{"formula": "gas-phase dissociation Si(nBu)F3 → SiF3 + nBu", "xc": "PBE0-D3(BJ)//ωB97X-D3(BJ)", "remark": "not checked against measurements", "bond dissociation energy at 0 K [eV]": 4.05}
{"formula": "gas-phase bond fission of AlClBr2 yielding AlClBr + Br", "xc": "r2SCAN-D4//ωB97X-D3(BJ)", "remark": "not checked against measurements", "bond dissociation energy at 0 K [eV]": 4.16}
{"formula": "the gas-phase dissociation RuF2Cl → RuF2 + Cl", "xc": "CCSD(T)//ωB97X-D3(BJ)", "remark": "not checked against measurements", "bond dissociation energy at 0 K [eV]": 2.35}
{"formula": "gas-phase bond fission of SnOF yielding SnF + O", "xc": "r2SCAN-D4//ωB97X-D3(BJ)", "remark": "not checked against measurements", "bond dissociation energy at 0 K [eV]": 3.62}